Relaxed structures from a DFT study of these cases:
- P on Si's site with added H near the interface of SiO2 on Si0.75Ge0.25(001) strained to Si
- P on Si's site near the interface of SiO2 on Si0.75Ge0.25(001) strained to Si

They can include metastable forms and reference structures, such as a clean host or a free molecule. Learned potentials proposed many of the starting structures, and made any amorphous part.

A periodic cell (Ge20H7O69PSi112, charge +1, net moment 1 μB), relaxed in HSE06:
209
Lattice="10.8886 0 0 0 10.8886 0 0.5327 0.1803 30.2467" pbc="T T T"
O 2.816 8.196 0.187
O 8.321 2.718 0.281
Si 4.401 4.122 0.646
Si 1.659 7.099 0.611
Si 3.939 9.317 0.648
Si 1.282 1.276 0.723
Si 7.247 1.569 0.776
Si 7.455 7.385 0.784
Si 9.148 9.111 0.762
Si 9.439 3.785 0.856
Si 2.816 5.422 1.862
Si 2.821 0.036 1.984
Si 8.316 5.53 1.986
Si 0.093 8.203 1.977
Si 5.58 8.206 1.961
Si 5.675 2.771 2.061
Si 8.289 10.854 2.106
Si 0.047 2.608 2.187
Si 4.204 1.411 3.33
Si 1.498 4.076 3.323
Si 4.198 6.782 3.271
Si 6.99 4.155 3.403
Si 9.689 6.818 3.385
Si 1.464 9.554 3.351
Si 6.847 9.559 3.415
Si 9.607 1.286 3.526
Si 2.869 2.768 4.715
Ge 5.524 5.451 4.749
Si 2.863 8.178 4.659
Si 8.287 8.2 4.717
Ge 5.497 0.031 4.79
Si 8.303 2.765 4.781
Ge 0.13 5.418 4.756
Ge 0.116 10.825 4.844
Ge 1.52 6.841 6.128
Ge 6.927 6.852 6.148
Si 4.14 9.511 6.14
Ge 1.509 1.403 6.151
Ge 6.917 1.422 6.174
Si 4.18 4.086 6.162
Si 9.651 4.073 6.177
Si 9.594 9.492 6.196
Si 11.003 2.741 7.55
Si 8.288 5.44 7.516
Si 2.85 5.453 7.536
Si 5.519 8.206 7.528
Si 10.988 8.164 7.524
Si 2.834 10.882 7.533
Si 8.277 10.905 7.547
Si 5.535 2.765 7.552
Si 4.173 1.389 8.874
Si 9.616 1.407 8.909
Si 1.51 4.067 8.891
Si 6.932 4.1 8.895
Si 4.164 6.848 8.904
Si 9.635 6.803 8.869
Si 1.457 9.525 8.878
Si 6.894 9.551 8.883
Ge 10.991 5.41 10.247
Si 8.273 8.175 10.195
Si 2.874 2.741 10.278
Si 8.281 2.778 10.3
Ge 5.524 5.441 10.265
Si 2.811 8.216 10.282
Ge 5.511 10.919 10.273
Ge 10.983 10.895 10.266
Ge 6.909 6.864 11.647
Si 9.551 9.531 11.593
Ge 1.515 1.375 11.684
Ge 6.873 1.441 11.701
Si 4.199 4.079 11.704
Si 9.664 4.091 11.707
Ge 1.482 6.774 11.682
Si 4.131 9.581 11.678
Si 10.901 8.178 12.93
Si 8.255 5.453 13.027
Si 5.509 8.246 12.991
Si 8.21 10.854 12.983
Si 11.028 2.726 13.056
Si 2.897 5.436 13.092
Si 2.837 10.901 13.146
Si 5.533 2.802 13.17
P 9.374 7.054 14.237
Si 9.618 1.287 14.258
Si 1.409 9.391 14.336
Si 1.596 3.997 14.416
Si 4.266 6.875 14.386
Si 6.812 9.581 14.389
Si 7 4.14 14.527
Si 4.182 1.423 14.576
H 10.28 6.218 15.224
Si 10.912 10.741 15.577
Si 8.392 2.628 15.719
Si 2.797 8.112 15.728
Ge 5.787 5.734 15.846
Si 8.172 8.289 15.756
Ge 5.555 10.923 15.923
Si 3.048 2.954 15.98
Ge 0.435 5.126 16.096
O 1.123 0.812 16.317
Si 10.079 3.442 17.118
Si 4.266 4.575 17.116
Si 3.955 9.583 17.103
Si 9.449 9.727 17.063
Si 7.312 1.126 17.162
Si 1.927 6.534 17.246
Si 0.868 1.883 17.503
O 2.343 2.569 17.461
Ge 6.966 7.15 17.507
O 8.375 10.845 17.613
O 3.187 5.636 17.768
H 3.03 10.484 17.838
O 5.103 3.892 18.319
O 10.016 8.884 18.339
O 6.894 1.972 18.485
H 9.659 3.812 18.479
O 1.166 7.203 18.507
Si 5.355 8.554 18.62
O 0.432 1.076 18.826
Si 6.387 3.366 19.131
O 7.591 4.46 19.146
O 9.639 6.388 19.198
Si 10.664 7.656 19.187
Si 8.062 6 19.407
O 5.935 9.859 19.437
O 4.793 7.525 19.765
Si 10.993 1.207 20.407
O 5.892 3.1 20.621
O 9.397 1.163 20.735
O 11.032 8.173 20.662
O 0.73 2.605 20.872
Si 5.67 10.41 20.948
O 4.686 0.793 21.021
O 7.789 6.303 20.982
O 0.759 10.774 21.076
O 3.305 2.979 21.24
Si 4.598 7.668 21.377
Si 4.755 2.344 21.482
O 7.086 10.881 21.527
O 1.635 4.967 21.638
O 3.077 7.262 21.731
Si 10.957 9.436 21.672
Si 1.828 3.349 21.792
O 4.968 9.199 21.768
Si 8.626 0.259 21.855
O 9.383 9.722 21.916
O 5.568 6.679 22.188
Si 7.053 6.106 22.427
Si 2.37 6.069 22.568
O 7.006 4.554 22.89
O 5.245 2.526 23.009
O 0.806 9.119 23.054
O 8.723 0.992 23.277
O 1.555 2.808 23.282
O 3.514 5.25 23.36
O 7.74 6.964 23.61
O 1.376 6.67 23.678
Si 6.224 3.503 23.857
H 1.972 3.222 24.042
Si 0.688 8.021 24.227
O 10.047 7.693 24.523
Si 8.102 1.215 24.744
O 7.221 2.569 24.708
O 5.348 4.352 24.917
Si 3.936 5.12 24.905
Si 8.595 7.212 24.964
O 7.206 10.808 25.162
O 2.75 4.221 25.555
O 4.068 6.574 25.576
O 1.374 8.575 25.556
O 9.345 1.441 25.747
O 8.701 5.812 25.781
O 7.979 8.382 25.906
O 5.463 8.824 25.959
H 2.814 10.589 26.083
Si 6.898 9.563 26.163
O 0.768 2.701 26.396
Si 4.565 7.663 26.666
Si 2.155 9.426 26.685
Si 10.169 2.237 26.876
Si 2.039 3.58 26.857
O 9.364 3.605 27.228
Si 8.971 5.181 27.247
O 3.278 8.41 27.304
O 3.124 2.636 27.584
O 5.305 4.156 27.678
O 6.921 10.196 27.662
O 1.627 4.785 27.837
O 5.423 6.835 27.773
O 1.105 9.948 27.804
O 10.186 6.025 27.938
O 5.363 1.455 28.006
O 10.364 1.183 28.097
O 7.615 5.352 28.102
Si 4.569 2.833 28.27
Si 6.032 5.449 28.352
Si 6.155 0.242 28.738
Si 0.581 5.538 28.803
Si 11.031 10.769 28.808
O 9.922 9.757 29.434
O 1.384 6.737 29.53
H 7.703 7.327 29.599
O 5.117 10.203 29.567
O 7.222 0.946 29.719
O 4.403 3.142 29.854
O 10.912 4.48 29.88
H 2.363 2.404 30
O 5.76 5.379 29.956
O 0.961 0.355 30.114

A periodic cell (Ge20H7O69PSi112), relaxed in HSE06:
209
Lattice="10.8886 0 0 0 10.8886 0 0.5327 0.1803 30.2467" pbc="T T T"
O 2.834 8.189 0.176
O 8.337 2.711 0.276
Si 4.422 4.129 0.642
Si 1.676 7.096 0.611
Si 3.949 9.314 0.647
Si 1.293 1.27 0.716
Si 7.259 1.567 0.775
Si 7.476 7.375 0.779
Si 9.162 9.105 0.757
Si 9.454 3.776 0.858
Si 2.837 5.42 1.859
Si 5.6 8.2 1.95
Si 2.829 0.027 1.98
Si 8.336 5.521 1.984
Si 0.111 8.197 1.972
Si 5.691 2.769 2.056
Si 8.305 10.848 2.099
Si 0.067 2.601 2.183
Si 4.225 1.398 3.32
Si 1.525 4.064 3.316
Si 4.225 6.775 3.265
Si 7.012 4.144 3.4
Si 9.72 6.801 3.379
Si 1.483 9.542 3.35
Si 6.872 9.544 3.409
Si 9.63 1.273 3.519
Si 2.895 2.754 4.707
Ge 5.55 5.442 4.744
Si 2.89 8.167 4.652
Si 8.318 8.181 4.705
Si 8.328 2.751 4.773
Ge 0.163 5.401 4.754
Ge 0.138 10.813 4.84
Ge 5.523 10.906 4.78
Ge 1.54 1.387 6.143
Ge 1.559 6.823 6.122
Ge 6.968 6.831 6.139
Si 4.173 9.494 6.132
Ge 6.948 1.403 6.165
Si 9.684 4.048 6.169
Si 4.21 4.069 6.151
Si 9.626 9.466 6.187
Si 0.144 2.715 7.547
Si 5.566 2.747 7.54
Si 2.891 5.437 7.53
Si 8.326 5.415 7.508
Si 0.138 8.144 7.517
Si 5.565 8.189 7.511
Si 2.867 10.865 7.521
Si 8.308 10.876 7.532
Si 4.203 1.374 8.86
Si 9.658 1.35 8.898
Si 1.535 4.058 8.875
Si 6.978 4.062 8.883
Si 4.234 6.82 8.887
Si 9.67 6.783 8.858
Si 1.506 9.498 8.869
Si 6.925 9.536 8.879
Ge 11.025 5.397 10.243
Si 2.894 8.197 10.249
Si 8.31 8.159 10.182
Si 2.9 2.732 10.253
Si 8.314 2.71 10.274
Ge 5.598 5.42 10.263
Ge 11.021 10.841 10.273
Ge 5.537 10.908 10.267
Ge 1.567 6.772 11.628
Si 9.598 9.467 11.613
Ge 1.554 1.355 11.656
Ge 6.916 1.389 11.714
Si 9.687 4.028 11.656
Si 4.246 4.055 11.669
Ge 6.982 6.843 11.656
Si 4.19 9.554 11.684
Si 10.977 8.093 12.924
Si 11.053 2.693 13.021
Si 2.951 5.424 13.041
Si 8.354 5.414 12.998
Si 5.6 8.244 13.002
Si 8.226 10.767 13
Si 5.56 2.786 13.15
Si 2.861 10.887 13.123
Si 9.6 1.28 14.221
Si 1.586 4.037 14.35
P 9.677 6.775 14.276
Si 1.383 9.442 14.324
Si 4.278 6.9 14.35
Si 6.986 4.185 14.486
Si 7.012 9.381 14.488
Si 4.216 1.39 14.553
Si 8.364 2.667 15.644
Si 10.862 10.78 15.609
Ge 11.09 5.446 15.672
Si 2.817 8.191 15.669
Si 3.038 2.967 15.928
Ge 5.772 5.791 15.852
Ge 5.645 10.857 15.859
Si 8.487 8.054 16.02
O 1.029 0.945 16.289
H 9.534 7.159 16.746
Si 10.048 3.693 16.888
Si 7.277 1.21 17.12
Si 4.179 4.637 17.056
Si 1.765 6.633 17.053
Si 3.954 9.657 17.066
Si 9.397 9.818 17.168
Si 0.781 2.08 17.419
O 2.302 2.658 17.418
O 2.946 5.615 17.556
Ge 6.876 7.239 17.568
O 8.369 0.116 17.665
H 3.018 10.631 17.688
H 9.592 4.151 18.21
O 6.733 2.096 18.373
O 4.974 4.077 18.362
O 1.023 7.236 18.362
O 9.995 9.095 18.517
Si 5.261 8.607 18.642
O 11.149 1.33 18.752
Si 6.276 3.467 19.095
O 7.521 4.51 19.173
O 9.534 6.496 19.249
Si 10.596 7.726 19.162
Si 7.961 6.072 19.419
O 5.876 9.891 19.475
O 4.672 7.593 19.795
Si 10.893 1.297 20.345
O 5.803 3.127 20.585
O 11.086 8.168 20.644
O 9.311 1.23 20.732
O 0.643 2.653 20.909
O 0.683 10.827 20.926
O 4.615 0.818 21.037
O 7.711 6.351 21.01
Si 5.612 10.444 20.977
O 3.226 3.008 21.244
Si 4.53 7.717 21.408
Si 4.681 2.377 21.461
Si 10.934 9.481 21.573
O 7.025 10.924 21.565
O 1.568 5.008 21.654
Si 8.582 0.275 21.832
Si 1.755 3.389 21.805
O 3.011 7.317 21.774
O 4.92 9.239 21.818
O 9.349 9.741 21.812
O 5.494 6.717 22.221
Si 6.985 6.144 22.44
Si 2.294 6.117 22.579
O 6.951 4.585 22.89
O 5.183 2.561 22.988
O 0.766 9.22 22.988
O 8.725 0.949 23.286
O 1.499 2.858 23.303
O 3.432 5.289 23.375
O 7.681 6.985 23.635
O 1.29 6.742 23.67
Si 6.175 3.517 23.834
H 1.944 3.269 24.049
Si 0.635 8.13 24.168
O 9.988 7.834 24.481
Si 8.073 1.219 24.728
O 7.183 2.567 24.66
O 5.304 4.361 24.906
Si 3.895 5.135 24.901
Si 8.577 7.26 24.951
O 7.171 10.82 25.166
O 1.347 8.685 25.488
O 2.722 4.223 25.557
O 4.039 6.582 25.584
O 9.299 1.472 25.75
O 8.769 5.861 25.759
O 7.937 8.388 25.929
O 5.424 8.845 25.974
H 2.83 10.639 26.102
Si 6.866 9.578 26.168
O 0.748 2.695 26.408
Si 4.523 7.68 26.669
Si 2.131 9.475 26.655
Si 10.138 2.255 26.875
Si 2.019 3.58 26.858
O 9.354 3.639 27.219
Si 8.974 5.22 27.23
O 3.22 8.423 27.278
O 3.112 2.647 27.588
O 5.29 4.173 27.666
O 6.907 10.21 27.665
O 1.608 4.794 27.827
O 5.371 6.855 27.787
O 1.074 9.988 27.771
O 5.357 1.472 28.003
O 7.591 5.4 28.037
O 10.174 6.046 27.966
O 10.319 1.2 28.1
Si 4.561 2.849 28.266
Si 6.015 5.471 28.335
Si 6.147 0.258 28.74
Si 0.577 5.543 28.81
Si 11.009 10.789 28.797
O 9.921 9.759 29.427
O 1.395 6.734 29.531
H 7.733 7.312 29.593
O 5.109 10.218 29.565
O 7.22 0.957 29.715
O 4.407 3.157 29.849
O 10.924 4.472 29.879
O 5.783 5.379 29.943
H 2.386 2.393 29.997
O 0.955 0.371 30.093

A periodic cell (Ge20H7O69PSi112, charge +1, net moment 1 μB), relaxed in HSE06:
209
Lattice="10.8886 0 0 0 10.8886 0 0.5327 0.1803 30.2467" pbc="T T T"
O 2.814 8.172 0.184
O 8.324 2.692 0.282
Si 1.658 7.078 0.618
Si 3.93 9.298 0.646
Si 1.27 1.249 0.725
Si 4.397 4.113 0.655
Si 9.136 9.083 0.746
Si 7.24 1.554 0.781
Si 7.452 7.351 0.77
Si 9.446 3.752 0.858
Si 2.81 5.399 1.866
Si 5.577 8.175 1.942
Si 8.315 5.497 1.974
Si 0.081 8.175 1.97
Si 2.807 10.892 1.983
Si 5.665 2.745 2.06
Si 8.278 10.821 2.095
Si 0.048 2.579 2.193
Si 4.2 1.372 3.323
Si 1.499 4.043 3.323
Si 4.199 6.753 3.258
Si 1.456 9.515 3.344
Si 6.992 4.119 3.392
Si 9.688 6.775 3.378
Si 6.843 9.517 3.403
Si 9.604 1.241 3.512
Si 2.857 8.135 4.644
Si 2.864 2.724 4.707
Ge 5.519 5.409 4.724
Si 8.275 8.147 4.702
Si 8.299 2.716 4.763
Ge 0.127 5.371 4.756
Ge 0.106 10.779 4.832
Ge 5.491 10.871 4.78
Ge 1.503 1.353 6.136
Si 4.183 4.043 6.138
Ge 1.526 6.795 6.116
Ge 6.918 6.789 6.131
Si 4.134 9.456 6.126
Ge 6.92 1.368 6.158
Si 9.646 4.009 6.164
Si 9.587 9.434 6.172
Si 5.533 2.716 7.522
Si 10.99 2.669 7.542
Si 2.859 5.403 7.518
Si 8.275 5.368 7.493
Si 5.509 8.138 7.508
Si 10.978 8.108 7.5
Si 2.821 10.822 7.509
Si 8.273 10.836 7.525
Si 4.17 1.333 8.824
Si 1.503 4.019 8.848
Si 9.617 6.74 8.828
Si 9.62 1.304 8.905
Si 6.938 4.018 8.884
Si 4.17 6.785 8.908
Si 1.441 9.467 8.855
Si 6.892 9.472 8.85
Si 2.86 2.679 10.213
Ge 10.97 5.352 10.194
Si 8.273 8.104 10.172
Ge 5.502 10.846 10.205
Si 8.272 2.659 10.281
Ge 5.561 5.382 10.26
Si 2.782 8.158 10.254
Ge 10.976 10.793 10.296
Ge 1.526 1.325 11.648
Si 4.197 3.993 11.623
Si 9.679 3.986 11.633
Ge 1.415 6.738 11.642
Si 9.549 9.395 11.63
Si 4.104 9.548 11.612
Ge 6.88 1.279 11.677
Ge 6.959 6.798 11.663
Si 2.846 5.362 12.941
Si 5.483 8.217 12.895
Si 11.033 2.66 13.02
Si 8.335 5.328 12.993
Si 10.85 8.045 13.043
Si 8.208 10.7 13.019
Si 5.504 2.66 13.055
Si 2.835 10.866 13.115
Si 9.616 1.213 14.225
Si 4.181 6.815 14.179
Si 1.56 4.027 14.347
Si 6.968 3.979 14.333
Si 1.384 9.399 14.324
Si 6.791 9.402 14.417
P 9.533 6.665 14.463
Si 4.182 1.387 14.556
Ge 5.89 5.769 15.464
Si 8.384 2.603 15.624
Si 7.594 7.499 15.632
Si 2.856 8.136 15.602
Si 10.976 10.813 15.619
Ge 11.116 5.395 15.767
Si 3.115 3.068 15.912
Ge 5.606 10.893 15.908
H 8.908 8.994 16.115
O 1.15 0.979 16.275
Si 10.057 3.62 16.908
Si 4.391 4.756 16.994
Si 3.987 9.558 17.045
Si 1.878 6.63 17.061
Si 7.328 1.188 17.152
Si 9.524 9.871 17.157
Si 0.881 2.099 17.421
O 2.37 2.763 17.396
O 3.139 5.691 17.52
H 2.993 10.447 17.704
O 8.398 10.936 17.68
Ge 7.19 7.492 17.968
H 9.568 4.031 18.231
O 5.206 4.177 18.264
O 6.87 2.127 18.401
O 1.18 7.234 18.392
O 10.025 8.909 18.362
Si 5.313 8.669 18.709
O 0.382 1.329 18.755
Si 6.409 3.511 19.111
Si 10.739 7.693 19.184
O 7.656 4.548 19.268
O 9.76 6.398 19.319
O 5.725 10.06 19.472
Si 8.177 6.065 19.587
O 4.72 7.656 19.846
Si 10.971 1.37 20.353
O 5.833 3.166 20.558
O 11.173 8.279 20.615
O 9.383 1.308 20.72
O 0.704 2.757 20.853
Si 5.612 10.539 21.016
O 0.749 10.913 20.975
O 4.605 0.893 21.149
O 3.274 3.127 21.219
O 7.943 6.345 21.161
O 7.072 0.127 21.474
Si 4.708 2.47 21.481
Si 4.621 7.77 21.464
Si 10.98 9.559 21.59
O 1.62 5.11 21.654
Si 8.62 0.349 21.802
Si 1.8 3.489 21.783
O 3.106 7.389 21.85
O 9.386 9.81 21.761
O 5.03 9.288 21.871
O 5.613 6.739 22.197
Si 7.086 6.177 22.53
Si 2.358 6.182 22.619
O 5.207 2.671 22.998
O 7.032 4.622 22.974
O 0.763 9.261 23.012
O 8.723 0.989 23.271
O 1.523 2.921 23.262
O 3.48 5.323 23.402
O 1.338 6.798 23.694
O 7.712 7.055 23.724
Si 6.213 3.563 23.892
H 1.956 3.303 24.03
Si 0.675 8.177 24.206
O 10.041 7.854 24.557
Si 8.081 1.216 24.731
O 7.182 2.561 24.697
Si 3.911 5.148 24.939
O 5.338 4.406 24.957
Si 8.628 7.293 25.035
O 7.192 10.803 25.152
O 1.417 8.755 25.493
O 2.736 4.211 25.554
O 4.017 6.591 25.632
O 9.31 1.456 25.747
O 8.789 5.87 25.801
O 7.994 8.417 26.014
O 5.461 8.82 25.97
Si 6.885 9.583 26.185
H 2.869 10.702 26.185
O 0.743 2.688 26.388
Si 4.541 7.689 26.697
Si 2.172 9.518 26.698
Si 2.007 3.576 26.849
Si 10.141 2.243 26.877
O 9.355 3.624 27.228
Si 8.966 5.201 27.263
O 3.26 8.463 27.312
O 3.082 2.642 27.6
O 5.249 4.178 27.687
O 6.889 10.235 27.668
O 1.58 4.796 27.803
O 5.383 6.858 27.814
O 1.087 9.984 27.804
O 5.328 1.474 28.015
O 10.145 6.032 28.022
O 10.325 1.193 28.103
O 7.572 5.358 28.053
Si 4.528 2.848 28.28
Si 5.999 5.46 28.357
Si 6.119 0.262 28.748
Si 0.569 5.521 28.823
Si 10.995 10.777 28.81
O 9.898 9.742 29.419
O 1.391 6.711 29.538
H 7.706 7.29 29.585
O 5.087 10.209 29.568
O 7.194 0.954 29.723
O 4.372 3.147 29.864
O 10.941 4.433 29.89
H 2.359 2.358 29.99
O 5.767 5.363 29.965
O 0.907 0.349 30.132

A periodic cell (Ge20H7O69PSi112), relaxed in HSE06:
209
Lattice="10.8886 0 0 0 10.8886 0 0.5327 0.1803 30.2467" pbc="T T T"
O 2.851 8.174 0.156
O 8.356 2.697 0.263
Si 4.44 4.122 0.647
Si 1.69 7.086 0.595
Si 3.961 9.302 0.635
Si 1.307 1.257 0.71
Si 9.178 9.092 0.746
Si 7.276 1.558 0.768
Si 9.471 3.763 0.845
Si 7.495 7.36 0.765
Si 2.852 5.412 1.849
Si 5.619 8.187 1.93
Si 2.846 0.011 1.97
Si 8.357 5.506 1.97
Si 0.132 8.187 1.956
Si 5.714 2.76 2.051
Si 8.325 10.836 2.086
Si 0.088 2.595 2.172
Si 4.248 6.763 3.25
Si 4.25 1.38 3.304
Si 1.55 4.051 3.305
Si 1.505 9.525 3.338
Si 7.04 4.13 3.39
Si 9.75 6.78 3.357
Si 6.896 9.527 3.39
Si 9.655 1.257 3.504
Si 2.916 8.152 4.637
Si 2.923 2.737 4.687
Ge 0.19 5.386 4.741
Ge 5.577 5.428 4.727
Si 8.35 8.159 4.675
Si 8.356 2.735 4.759
Ge 0.163 10.797 4.825
Ge 5.55 10.89 4.762
Ge 1.572 1.368 6.122
Ge 6.978 1.383 6.146
Si 4.24 4.048 6.13
Ge 1.591 6.804 6.106
Ge 7.009 6.811 6.112
Si 4.204 9.477 6.113
Si 9.717 4.027 6.153
Si 9.656 9.437 6.16
Si 0.179 2.691 7.526
Si 5.596 2.728 7.519
Si 2.928 5.416 7.51
Si 8.362 5.395 7.489
Si 0.17 8.122 7.499
Si 5.611 8.172 7.476
Si 2.898 10.848 7.502
Si 8.338 10.844 7.499
Si 4.232 1.357 8.842
Si 4.297 6.797 8.846
Si 9.703 6.763 8.843
Si 1.546 9.474 8.847
Si 9.699 1.302 8.858
Si 1.567 4.04 8.851
Si 7.016 4.036 8.859
Si 6.955 9.519 8.858
Si 2.932 2.718 10.233
Si 8.354 2.656 10.219
Ge 5.651 5.405 10.241
Ge 11.061 5.373 10.224
Si 8.34 8.146 10.16
Si 2.964 8.174 10.197
Ge 11.057 10.807 10.256
Ge 5.564 10.888 10.25
Ge 1.593 1.327 11.631
Si 4.294 4.038 11.638
Si 9.715 3.964 11.594
Ge 1.647 6.755 11.56
Ge 7.044 6.815 11.644
Si 9.648 9.419 11.602
Ge 6.953 1.367 11.689
Si 4.22 9.534 11.669
Si 8.441 5.367 12.939
Si 11.052 8.021 12.864
Si 11.088 2.665 12.989
Si 2.994 5.403 13.004
Si 5.62 8.2 12.978
Si 8.285 10.759 12.976
Si 5.603 2.779 13.126
Si 2.885 10.869 13.118
P 9.798 6.673 14.133
Si 9.619 1.29 14.213
Si 1.649 3.991 14.307
Si 4.279 6.895 14.339
Si 1.368 9.431 14.29
Si 7.024 4.21 14.438
Si 6.927 9.485 14.437
Si 4.239 1.409 14.538
Si 8.38 2.705 15.61
Ge 11.146 5.399 15.564
Si 2.817 8.211 15.639
Si 10.816 10.742 15.6
Ge 5.769 5.772 15.83
Si 3.06 2.955 15.92
Ge 5.645 10.918 15.893
H 9.07 7.473 16.135
O 0.981 0.88 16.327
Si 7.978 8.456 16.252
Si 10.08 3.703 16.852
Si 1.737 6.643 16.983
Si 3.915 9.704 17.046
Si 7.292 1.319 17.132
Si 4.154 4.657 17.053
Si 9.302 9.967 17.259
Si 0.777 2.056 17.42
O 2.304 2.615 17.388
O 2.914 5.638 17.522
H 2.96 10.695 17.602
Ge 6.644 7.215 17.688
O 8.468 0.389 17.8
H 9.6 4.212 18.15
O 6.642 2.201 18.326
O 0.943 7.263 18.259
O 4.922 4.191 18.414
O 9.975 9.157 18.518
Si 5.075 8.617 18.708
O 11.182 1.349 18.789
Si 6.224 3.543 19.11
Si 10.57 7.771 19.124
O 7.492 4.561 19.193
O 9.469 6.57 19.16
Si 7.92 6.123 19.435
O 5.799 9.858 19.522
O 4.399 7.68 19.866
Si 10.898 1.293 20.374
O 5.776 3.148 20.593
O 11.09 8.165 20.606
O 9.313 1.212 20.744
O 0.621 2.65 20.965
O 7.731 6.396 21.033
Si 5.59 10.436 21.023
O 0.688 10.818 20.952
O 4.613 0.825 21.075
O 3.209 3.007 21.262
Si 4.668 2.389 21.479
Si 4.442 7.751 21.483
Si 10.938 9.457 21.571
O 7.027 10.9 21.563
O 1.556 5.008 21.699
Si 8.584 0.249 21.835
Si 1.746 3.387 21.843
O 9.351 9.714 21.805
O 2.951 7.361 21.943
O 4.907 9.251 21.902
O 5.46 6.705 22.166
Si 6.955 6.163 22.437
Si 2.258 6.098 22.664
O 6.943 4.599 22.871
O 5.178 2.578 23.002
O 0.766 9.157 22.978
O 8.732 0.914 23.291
O 1.509 2.851 23.343
O 3.425 5.266 23.41
O 7.606 7.002 23.658
Si 6.189 3.528 23.831
O 1.231 6.677 23.76
H 1.979 3.246 24.082
Si 0.596 8.101 24.186
O 9.932 7.848 24.452
O 7.206 2.571 24.636
Si 8.075 1.21 24.726
O 5.337 4.373 24.917
Si 3.913 5.117 24.929
Si 8.538 7.263 24.953
O 7.157 10.823 25.167
O 1.29 8.674 25.507
O 2.758 4.182 25.579
O 4.038 6.572 25.6
O 9.299 1.46 25.75
O 8.757 5.862 25.75
O 7.918 8.387 25.945
O 5.408 8.85 25.98
H 2.818 10.613 26.056
Si 6.851 9.582 26.172
O 0.749 2.683 26.414
Si 2.113 9.469 26.645
Si 4.514 7.68 26.677
Si 10.135 2.25 26.875
Si 2.021 3.562 26.872
O 9.351 3.637 27.204
Si 8.968 5.216 27.219
O 3.201 8.417 27.27
O 3.1 2.629 27.623
O 5.264 4.181 27.669
O 6.907 10.213 27.664
O 1.607 4.798 27.809
O 5.366 6.861 27.797
O 1.084 10.01 27.768
O 5.367 1.478 27.997
O 7.581 5.39 28.021
O 10.168 6.041 27.958
O 10.31 1.202 28.106
Si 4.559 2.846 28.275
Si 6.008 5.471 28.335
Si 6.149 0.262 28.738
Si 0.577 5.541 28.797
Si 11.008 10.792 28.797
O 9.929 9.747 29.414
O 1.397 6.729 29.519
H 7.76 7.295 29.578
O 5.108 10.22 29.555
O 7.226 0.953 29.711
O 4.425 3.145 29.86
O 10.935 4.459 29.86
O 5.795 5.373 29.943
H 2.404 2.37 29.984
O 0.946 0.368 30.1
